Simulation summary

Calculations on La2Mg4NiAg (Amm2) with r2SCAN yield a nearest neighbours (La–Ni) of 2.68 Å, a nearest neighbours (Mg–Ni) of 2.76 Å, a nearest neighbours (Mg–Ag) of 2.83 Å and a nearest neighbours (La–Ag) of 2.96 Å.
With r2SCAN+rVV10, we obtain for C3H7NS (P212121) a hole mass (along c) of 3.1 m_e, a hole mass (along a) of 5.4 m_e and a hole mass (along b) of 24 m_e.
Calculations on La3Y4 (I4/mmm) with r2SCAN yield an elastic constant (C11) of 67.5 GPa, an elastic constant (C12) of 2.8 GPa, an elastic constant (C13) of 24.0 GPa, an elastic constant (C33) of 50.0 GPa, an elastic constant (C44) of 32.4 GPa and an elastic constant (C66) of 14.4 GPa.
With r2SCAN+rVV10, we obtain for C12H8Cl2N2O2Os (Pc) a distance to the next valence band of 0.00 eV.
With r2SCAN, we obtain for silver selenite (P21/c) a bulk over shear modulus of 5.41, a longitudinal sound speed of 2.95 km/s, a transverse sound speed of 1.14 km/s, a mean sound speed of 1.29 km/s, a Debye temperature of 157 K and a minimum lattice thermal conductivity of 0.49 W/(m K).
With r2SCAN+rVV10, we obtain for La8SiP3Cl4 (R-3m) an absorption of a small sphere in water (400 to 700 nm) of 21 μm²/μm³ and an absorption of a small sphere in water (700 to 1350 nm) of 21 μm²/μm³.
With r2SCAN+U, we obtain for BaHo2CoO5 (Pnma) a density of 8.23 g/cm³.
With r2SCAN, we obtain for CrSbTe (P213) a mean Bader charge (Cr) of 0.88 e, a mean Bader charge (Sb) of -0.29 e and a mean Bader charge (Te) of -0.59 e.